Computed values

- low-density amorphous InGaZnO4 (5.53 g/cm³), Zn atom (bonded to 4 O; 3.29 Å from the defect) at interstitial H (charge +1; as a hydroxyl; nearest metals Ga at 2.3 Å, In at 2.8 Å, In at 2.9 Å, In at 3.2 Å and In at 3.3 Å): LAK on r2SCAN geometries (remark: such values missed their lab check; a learned potential made the glass) nuclear quadrupole coupling constant C_Q of ⁶⁷Zn -23.2 MHz